Computed values

According to SCAN, Au2CoAl (P3m1) (at 2.5 GPa) has an electronic DOS in a window of about ±0.2 eV centered on the Fermi energy of 0.452 states/eV per atom, a mean Fermi velocity ⟨vF⟩ of 4.780 10⁵ m/s, a spin polarization near the Fermi level of -26.64 % and a largest local magnetic moment (spin contribution) of 1.550 μ_B. According to rVV10, a free-standing 2D crystal of Fe₂AsI (uniaxial strain εyy = +1%, y in-plane and ⊥ shortest lattice vector) has an electronic DOS in a window of about ±0.2 eV centered on the Fermi energy of 0.670 states/eV per atom, a spin polarization near the Fermi level of 2.43 % and a largest local magnetic moment (spin contribution) of 2.447 μ_B. At the DFT (PBE) level, A15 Ta₃Si (-3% uniaxial strain parallel to [110]) shows an electronic DOS in a window of about ±0.2 eV centered on the Fermi energy of 1.006 states/eV per atom, an E_strain of 9.136 meV per atom and a uniaxial stress (+ tensile, − compressive) of -6.009 GPa. At the TPSS level, GaAlNAs (R3m) shows an electronic DOS in a window of about ±0.2 eV centered on the Fermi energy of 0.141 states/eV per atom.